Computed values

orthorhombic Cs2GeAs2 [No. 72], Se_As, 1 in 12
functional: DFT-PBEsol
net spin moment of the cell: 0.988 μB
largest spin moment on one atom: 0.089 μB

monoclinic ScAg3As2O7N [No. 8], close pair
functional: optPBE-vdW
remark: doubtful: it includes the strain energy of another functional's geometry
interaction energy of the pair (negative for attraction): -0.599 eV

LiPoO2Br [P21/m], (001) surface, 14.4 Å film
functional: HSEsol
theoretical band gap: 2.8 eV

monoclinic Sr2Au3Ag [No. 8], (010) slab, 9.4 Å film
functional: r2SCAN+SOC
remark: doubtful: it includes the strain energy of another functional's geometry
surface energy: 0.9 J/m2

rhombohedral CsClF6 [No. 166], (11-20) slab, 14.3 Å film
functional: DFT-PBEsol
ionization energy: 7.8 eV

tetragonal V4SiSb2 [No. 140], (101) slab, 4.2 Å film
functional: DFT-r2SCAN
density of states within about 0.2 eV of the Fermi level: 0.720 states/eV per atom

orthorhombic La2Pd4InAl3 [No. 21], Zn_Al (5-fold site), 1 in 9
functional: SevenNet-0 (machine-learned potential)
remark: doubtful
substitution energy: 0.6 eV

tetragonal IrO2 [No. 136], Ga_Ir, 1 in 8
functional: DFT-PBEsol
density of states within about 0.4 eV of the Fermi level: 0.450 states/eV per atom

Ta3Mn3Co3AlGa2 [Imm2]
functional: DFT-r2SCAN
remark: doubtful: the gap is so narrow that the bands may be inverted
mean electron effective mass: 1.27 m_e

TaNb2Co9, (0001) film, about 12 Å thick (on the ordered crystal's own axes), with Al for the outermost Co
functional: PBEsol+DMFT
largest lasting moment of a d shell in the paramagnet: 0.252 μB
largest instantaneous moment of a d shell: 1.734 μB
mass enhancement of the quasiparticles: 1.388

hexagonal Ti5Ge3O [No. 193], vanadium on the Ti site (8-fold site), 1 in 20
functional: r2SCAN+SOC
density of states within about 0.4 eV of the Fermi level: 0.523 states/eV per atom

orthorhombic CsAuS [No. 63]
functional: HISS
theoretical band gap: 3.1 eV

hexagonal Ti6CuAlGa [No. 174]
functional: DFT-HSE06
formation energy: -0.2 eV/atom

monoclinic Sn2BiSbSe5 [No. 8], (010) slab, 8.8 Å film
functional: SevenNet-0 (machine-learned potential)
surface energy: 0.1 J/m2

tetragonal Ba2S [No. 129], V_Ba^{×} (13-fold site), 24-atom cell
functional: DFT-r2SCAN
density of states within about 0.4 eV of the Fermi level: 0.805 states/eV per atom

tetragonal Mg4Sc5Au [No. 123], Mn_Mg (8-fold site), 1 in 16
functional: DFT-PBEsol
density of states within about 0.4 eV of the Fermi level: 0.990 states/eV per atom